DFT results

crystal; symmetry; case; theory; remark; result
ditantalum pentoxide; #59; Hf replacing Ta, 25% Hf; AM05; doubtful: the moment doesn't fit the electron count, so bands are partly filled on this k-mesh; "net spin magnetic moment per cell 0.507 μB; largest local magnetic moment (spin contribution) 0.170 μB"
Ge3Si3N8; C2; neutral Ge vacancy (site 1 of 2), 28-atom cell; GGA-PBEsol; doubtful; net spin magnetic moment per cell 4 μB
InGaPAs; #156; neutral In monovacancy (next to 4 As), 32-atom cell; GGA-PBE; doubtful: the moment doesn't fit the electron count, so bands are partly filled on this k-mesh; "net spin magnetic moment per cell 0.624 μB; largest local magnetic moment (spin contribution) 0.051 μB"
alpha-cristobalite-like CO2; P41212; neutral C vacancy, 24-atom cell; GGA-PBE; -; "net spin magnetic moment per cell 4 μB; largest local magnetic moment (spin contribution) 0.480 μB"
Mg2ZnO3; #164; neutral Mg monovacancy, 24-atom cell; revPBE; -; "net spin magnetic moment per cell 2 μB; largest local magnetic moment (spin contribution) 0.270 μB"
WMoO6; #103; vanadium replacing Mo, 1 in 4; GGA-PBEsol; doubtful: the moment doesn't fit the electron count, so bands are partly filled on this k-mesh; "net spin magnetic moment per cell 0.594 μB; largest local magnetic moment (spin contribution) 0.088 μB"
HgZnO2; #156; N replacing O (4-fold site), 1 in 18; GGA-PBEsol; -; "net spin magnetic moment per cell 0.991 μB; largest local magnetic moment (spin contribution) 0.158 μB"
PbMg3Se2Te2; #160; Ag replacing Mg (site 1 of 3), 1 in 12; rSCAN; doubtful; net spin magnetic moment per cell 0.916 μB
In2Al2As3P; #42; Hg replacing In, 10% Hg; r2SCAN meta-GGA; doubtful; "net spin magnetic moment per cell 0.500 μB; largest local magnetic moment (spin contribution) 0.064 μB"
rutile titanium(IV) oxide; #136; Bi replacing Ti, 1 in 8; GGA-PBEsol; doubtful; "net spin magnetic moment per cell 0.480 μB; largest local magnetic moment (spin contribution) 0.091 μB"
SnGeBi4Se8; -; Pb replacing Bi (site 3 of 4) in a sheet, 12.5% Pb; GGA-PBEsol; doubtful: the moment doesn't fit the electron count, so bands are partly filled on this k-mesh; "net spin magnetic moment per cell 0.781 μB; largest local magnetic moment (spin contribution) 0.076 μB"
2H-carborundum; -; neutral C monovacancy, under +1.5% of biaxial strain in the (0001) plane, 36-atom cell; GGA-PBE; doubtful; "net spin magnetic moment per cell 0.222 μB; largest local magnetic moment (spin contribution) 0.017 μB"
Al4Te2SeS; -; As replacing S in a sheet, 1 in 4; PBE+rVV10L; -; "net spin magnetic moment per cell 0.986 μB; largest local magnetic moment (spin contribution) 0.200 μB"
SnWS3Se; #156; Br replacing Se, 1 in 4; r2SCAN+D3(BJ); doubtful; "net spin magnetic moment per cell 0.127 μB; largest local magnetic moment (spin contribution) 0.040 μB"
HfGeO4; Cmmm; N substituting for O (next to 1 Ge and 2 Hf), 12.5% N; GGA-PBE; -; "net spin magnetic moment per cell 1 μB; largest local magnetic moment (spin contribution) 0.508 μB"
Y2Sc3N5; #139; O replacing N (next to 6 Sc), 20% O; vdW-DF-cx; doubtful; "net spin magnetic moment per cell 0.078 μB; largest local magnetic moment (spin contribution) 0.053 μB"